Simulation summary

Compound  Case  Theory  Remark  Result
carbon at the [11̄0] tilt Σ11 (113) symmetric coincidence-site-lattice grain boundary in FCC Rh  one solute atom per 0.84 nm²  RPBE  only its sign in r2SCAN was checked against measurements  Rice-Wang strengthening energy per solute atom (positive = strengthening, negative = embrittling), solute in its most stable site on either fracture surface -0.75 eV
H at the Rh(111)/TaN(0001) coincidence interface with N-terminated WC-type TaN  one solute atom per 1.00 nm², matched at 16:13 surface cells, rotated by 13.9°, TaN strained by 1.5% and 1.5%  RPBE  the same calculation in r2SCAN missed its lab check; an idealized interface, with no sites tried inside the TaN; the fracture surfaces are metastable  Rice-Wang change in cleavage work per impurity atom (negative when embrittling), impurity left on the TaN side of the cleaved interface -1.11 eV
hydrogen at the [11̄0] tilt Σ11 (113) symmetric coincidence-site-lattice grain boundary in FCC Cu  one solute atom per 0.85 nm²  DFT-PBEsol  only its sign in r2SCAN was checked against measurements  Δ(2γ_int) per solute atom in the Rice-Wang model, solute in the as-cleaved position (negative = embrittling) -0.58 eV
Ta at the Σ7 (0001) twist boundary in hexagonal close-packed Ru  one solute atom per 1.33 nm²  DFT-r2SCAN  only its sign was checked against measurements  Δ(2γ_int) per solute atom in the Rice-Wang model, solute in the as-cleaved position (negative = embrittling) -0.02 eV; ΔW_sep (solute at its as-cleaved surface site) 0.00 J/m2
Co at the coincidence interface of Ru(0001) with TiN(001)  one solute atom per 1.01 nm², matched at 16:11 surface cells, rotated by 4.3°, TiN strained by 3.1% and -0.2%  RPBE  the same calculation in r2SCAN missed its lab check; an idealized interface, with no sites tried inside the TiN  Rice-Wang change in work of separation per solute atom, solute on the Ru fracture surface (negative if embrittling) 0.61 eV
Al on the Ni site at the (011) twin boundary in MnP-type NiSi  one solute atom per 0.66 nm²  DFT-PBEsol  not checked against measurements  Δ(2γ_int) per solute atom in the Rice-Wang model, solute in the as-cleaved position (negative = embrittling) -0.83 eV
Ag at the Mo/TiN coincidence phase boundary, (110) plane of Mo against the Ti-terminated (111) plane of TiN  one solute atom per 0.98 nm², matched at 14:13 surface cells, rotated by 0.8°, TiN strained by 0.2% and -2.7%  DFT-r2SCAN  this method missed its lab check; an idealized interface, with no sites tried inside the TiN  Rice-Wang change in work of separation per solute atom, solute on the Mo fracture surface (negative if embrittling) -0.97 eV; change in ideal work of separation per area, solute remaining on the Mo surface -0.16 J/m2
Cl occupying an Al site at the coincidence-site-lattice Σ7 (321)[1̄11] symmetric tilt boundary in CsCl-type RuAl  one solute atom per 1.00 nm²  DFT-r2SCAN  not checked against measurements; the host has moments that may be an artifact  Rice-Wang strengthening energy per solute atom (positive = strengthening, negative = embrittling), solute in its most stable site on either fracture surface -3.74 eV; change in work of separation per unit area (solute at its most stable site on either fracture surface) -0.60 J/m2; free-surface segregation energy ΔE_seg^FS in RuAl, relative to the solute on a substitutional bulk site, for the most stable site on either fracture surface (negative = segregation favored) -4.83 eV